{"formula": "Ni3Si", "sg": "Pm-3m", "case": "interstitial I, most stable site, I takes a site of Si and pushes that atom out, I next to 12 Ni, host Ni/Si displaced off the lattice sites", "xc": "DFT-r2SCAN", "nearest I–Ni separation [angstrom]": 2.42, "I offset from the closest perfect-lattice Si position (a vacancy) [angstrom]": 0.02, "I displacement from the center of the nearest Ni vacancy [angstrom]": 4.2}